{"compound": "interstitial oxygen in amorphous indium gallium zinc oxide (In:Ga:Zn = 4:1:1)", "system": "charge -1, with O bonded to In at 2.13 Å, In at 2.15 Å", "method": "r2SCAN", "remark": "a learned potential made the glass", "Bader partial charge on that oxygen [e]": -0.77}
{"compound": "interstitial O in amorphous In-Ga-Zn oxide (In:Ga:Zn = 1:3:6)", "system": "charge -1, with O bonded to Zn at 2.01 Å, Zn at 2.07 Å, Zn at 2.14 Å, In at 2.26 Å", "method": "r2SCAN", "remark": "a learned potential made the glass", "Bader partial charge on that oxygen [e]": -1.13}